DFT results

- RhAu3 [No. 221]: MS2 volume 16.3 Å³ per atom
- In4AlAs4Sb [No. 160]: DFT-LDA volume 27.7 Å³ per atom
- CsF2 [No. 139]: r²SCAN+SOC volume 21.1 Å³ per atom
- Ba2SeH2 [No. 164], external pressure of 4 GPa: mBEEF volume 25.2 Å³ per atom
- ZrSe2 [No. 166]: r²SCAN+D3(BJ) volume 26.2 Å³ per atom
- BaMg2Cu2 [No. 139], under uniaxial strain of -1.5% in the [001] direction: DFT (PBEsol) volume 22.7 Å³ per atom
- MoVB4 [No. 71]: HSE06 hybrid DFT volume 8.1 Å³ per atom
- LaMg4Ge3 [No. 123]: MS1 volume 22.0 Å³ per atom
- NaZr2BiTe2 [No. 166], external pressure of 3 GPa: r2SCAN meta-GGA volume 26.6 Å³ per atom
- Y4SbS3 [I4/mmm]: DFT (PBEsol) volume 22.6 Å³ per atom
- MgCd2Se2Te [No. 36]: DFT (PBEsol) volume 29.3 Å³ per atom
- ordered AlAs0.2Sb0.8 [No. 119]: r2SCAN meta-GGA volume 28.1 Å³ per atom